Simulation summary

Calculations on tetragonal Au3Cu2 (1 1 0) (I4/mmm) (4.0 Å slab) with r2SCAN yield a calculated band gap of 0.00 eV.

With vdW-DF3-opt2, we obtain for a slab model of the (100) surface of MgZrSb (slab thickness of about 11 Å, indexed in the ordered cell, Mg atoms nearest the surface replaced with In) a density of states within about 0.2 eV of the Fermi level of 0.572 states/eV per atom.

With r2SCAN+rVV10, we obtain for cubic Ta3Zn2N (P4_132) a volume of 13.9 Å³/atom.

Calculations on P_As (site 2 of 2) in rhombohedral In7As4Sb3 (R3) (substitution level 1/8) with PET-OMAD-S (machine-learned potential) yield a substitution energy of 0.05 eV.

With MS0, we obtain for neutral Al_i in monoclinic InGa5AlSb7 (Cm) (28-atom supercell, referenced to the pure elements) (remark: doubtful: it includes the strain energy of another functional's geometry) a defect formation energy of 2.06 eV.

With PBEsol, we obtain for rhombohedral Mg2Ga (10-10) (R32) (6.2 Å slab) a work function of 3.57 eV.

With HISS, we obtain for trigonal BaAlSnH (P3m1) a calculated smallest direct gap of 1.765 eV.

Calculations on Ga_Al in G-phase MnAl12 (substitution level 1/24) with LDA (remark: doubtful: it includes the strain energy of another functional's geometry) yield a substitution energy of 0.05 eV.

With PBEsol, we obtain for CaIrSn (P31m) a density of states within about 0.4 eV of the Fermi level of 0.503 states/eV per atom.

With HISS, we obtain for the (010) surface of Pb3CdSeTe3 (Amm2) (17.6 Å film) an ionization energy of 5.00 eV.

Calculations on orthorhombic Pd4Pt2Ge3 (Amm2) with r2SCAN yield an elastic Debye temperature of 263.6 K.

Calculations on hexagonal SrIrO3 (P6_3mc) with rVV10 yield an energy of formation of -1.75 eV/atom.

Calculations on the (100) surface of Cd4ZnTe5 (I-4) (5.1 Å film) with N12-SX yield an ionization energy of 5.60 eV.

With EV93, we obtain for Li_Nb in tetragonal NbRh (P4/mmm) (substitution level 1/16) a density of states within about 0.4 eV of the Fermi level of 0.871 states/eV per atom.

Calculations on a neutral As-on-P antisite (site 4 of 5) in In6GaP5As2 (Cm) (42-atom cell) with r2SCAN+D3(BJ) yield a calculated widest gap near the Fermi level of 0.393 eV and a calculated gap between filled and empty levels of 0.393 eV.

With PBEsol, we obtain for orthorhombic PtPd5GeSi2 (0 1 0) (Amm2) (11.2 Å slab) a surface energy of 1.70 J/m2.

Calculations on the (010) surface of YPd3Au4 (Immm) (10.3 Å film) with HSE06 yield a calculated band gap of 0.00 eV.

With r2SCAN, we obtain for neutral In_Ir in rhombohedral Mg2IrInO6 (R3) (supercell size: 40 atoms) (remark: not the ground state) a mean outward shift of the defect site's first shell of neighbours of 0.157 Å and a largest shift of a host atom of 0.238 Å.

With r2SCAN, we obtain for hexagonal Ti2PBi (P6_3/mmc) a lattice constant a of 3.674 Å and a lattice constant c of 12.87 Å.

Calculations on Ti_Zr in face-centered cubic Zr (substitution level 1/27) with HSE03 yield a density of states within about 0.4 eV of the Fermi level of 1.283 states/eV per atom.

Calculations on Sc2BiSbTe6 (Pm) with PET-OMat-S+D3(BJ) (machine-learned potential) yield a volume of 30.3 Å³/atom.

With AM05, we obtain for hexagonal MgCu2 (P6_3/mmc) a density of states within about 0.4 eV of the Fermi level of 0.368 states/eV per atom.

Calculations on the (100) surface of Ti2Ru3Ni2Al3 (C2/m) (11.9 Å film) with r2SCAN+rVV10 yield a calculated band gap of 0.00 eV.

Calculations on a sheet of AsP3 (Pm) (1 layer) with SCAN+rVV10 (remark: doubtful) yield an ionization energy of 6.02 eV.

With HSE06, we obtain for monoclinic FeIr2Ni8 (1 1 0) (C2/m) (10.3 Å slab) (remark: doubtful: it includes the strain energy of another functional's geometry) a surface energy of 2.27 J/m2.

With r2SCAN, we obtain for Co3Pt4Ni (I4/mmm) a net moment of 1.08 μB/atom.

With PBEsol+DMFT, we obtain for rhombohedral VInGa3 (R-3m) a largest lasting moment of a d shell in the paramagnet of 0.580 μB, a largest instantaneous moment of a d shell of 1.897 μB and a mass enhancement of the quasiparticles of 1.410.

With r2SCAN+rVV10, we obtain for cubic Pd2Ni6N (1 1 1) (Fm-3m) (12.7 Å slab) a density of states within about 0.2 eV of the Fermi level of 1.245 states/eV per atom.

Calculations on Se_Cu in orthorhombic Ca2CuO3 (Immm) (substitution level 1/5) with r2SCAN yield a density of states within about 0.4 eV of the Fermi level of 0.112 states/eV per atom.

With r2SCAN, we obtain for ZrAuCu (P-6m2) a density of states within about 0.4 eV of the Fermi level of 0.598 states/eV per atom.

With HISS, we obtain for triclinic InGaBAs3 (P1) a calculated widest gap near the Fermi level of 0.915 eV and a calculated gap between filled and empty levels of 0.915 eV.

With sX-LDA, we obtain for Rb3TaSe3Te (Cmc21) a calculated band gap of 2.24 eV.